Simulation summary

1. (11-20)-oriented ordered AlP0.5As0.5 surface in R3m, 6.0 Å film: DFT-PBE mean nearest-neighbor separation 2.394 Å, slab thickness between the outermost nuclei 4.545 Å, smallest interatomic separation 2.333 Å
2. (111)-oriented antifluorite dipotassium selenide surface, 12.9 Å film: DFT (LDA) mean nearest-neighbor separation 3.216 Å, slab thickness between the outermost nuclei 10.76 Å, smallest interatomic separation 3.207 Å
3. (010)-oriented Ge2N4Si surface in P2_1/m, 7.5 Å film: DFT (LDA) mean nearest-neighbor separation 1.738 Å, slab thickness between the outermost nuclei 6.633 Å, smallest interatomic separation 1.617 Å
4. CdGeBr4Cl2, sheet: DFT-PBEsol mean nearest-neighbor separation 2.448 Å, thickness d from the bottommost to the topmost atom 3.008 Å, a 6.475 Å, unit-cell parameter b 11.48 Å, average distance between Br and its 2 nearest neighbours 2.609 Å, average distance between Cl and its 2 nearest neighbours 2.487 Å
5. (111)-oriented L12 Co3Pt surface, 4.2 Å film: DFT-PBEsol mean nearest-neighbor separation 2.416 Å, slab thickness between the outermost nuclei 2.087 Å, smallest interatomic separation 2.380 Å
6. (10-10)-oriented wurtzite cadmium(II) telluride surface in P6_3mc, 8.1 Å film: DFT-PBE mean nearest-neighbor separation 2.795 Å, slab thickness between the outermost nuclei 5.981 Å, smallest interatomic separation 2.749 Å
7. HgIn, thin (11-20)-oriented layer, about 7 Å thick, with Ag for the outermost Hg: DFT-PBE mean nearest-neighbor separation 2.905 Å, thickness d from the bottommost to the topmost atom 5.079 Å, nearest-neighbor distance between a substituted site and the rest of the film 2.809 Å
8. (110)-oriented ordered Mg0.8Cd0.2Ag surface in P4/mmm, 4.8 Å film: DFT-PBE mean nearest-neighbor separation 2.840 Å, slab thickness between the outermost nuclei 2.730 Å, smallest interatomic separation 2.820 Å
9. NiAl3 in C2/m, (010) surface, 8.3 Å film: DFT-PBEsol mean nearest-neighbor separation 2.530 Å, slab thickness between the outermost nuclei 7.194 Å, smallest interatomic separation 2.399 Å
10. Fe (elemental iron) in Fm-3m, (111) surface, 15.7 Å film: DFT-PBEsol (remark: doubtful) mean nearest-neighbor separation 2.371 Å, slab thickness between the outermost nuclei 13.63 Å, smallest interatomic separation 2.341 Å
11. Ta2C (ditantalum carbide) in Fd-3m, (001) surface, 4.4 Å film: DFT-PBE mean nearest-neighbor separation 2.168 Å, slab thickness between the outermost nuclei 2.614 Å, smallest interatomic separation 2.167 Å
12. (100)-oriented Al4CuRu surface in I422, 11.9 Å film: DFT (r2SCAN) mean nearest-neighbor separation 2.479 Å, slab thickness between the outermost nuclei 9.967 Å, smallest interatomic separation 2.414 Å
13. (101)-oriented CuAl2-type NiTa2 surface in I4/mcm, 5.7 Å film: DFT-PBE mean nearest-neighbor separation 2.539 Å, slab thickness between the outermost nuclei 4.132 Å, smallest interatomic separation 2.470 Å
14. (11-20)-oriented wurtzite aluminum monophosphide surface in P6_3mc, 15.5 Å film: DFT-PBE mean nearest-neighbor separation 2.358 Å, slab thickness between the outermost nuclei 13.94 Å, smallest interatomic separation 2.310 Å
15. (010)-oriented HfO4Sn surface in Cmmm, 13.6 Å film: DFT-PBEsol mean nearest-neighbor separation 2.017 Å, slab thickness between the outermost nuclei 13.15 Å, smallest interatomic separation 1.953 Å
16. AlVC2 in P63mc, (10-10) surface, 5.7 Å film: DFT-PBEsol mean nearest-neighbor separation 1.949 Å, slab thickness between the outermost nuclei 4.723 Å, smallest interatomic separation 1.888 Å